Calculated properties

MgZnSnO₄ (#26) / PBE+D3(BJ) / formation energy -1.9 eV per atom
TlBi(110) slab (#216), 5.0 Å thin film / PBE / electron affinity 3.9 eV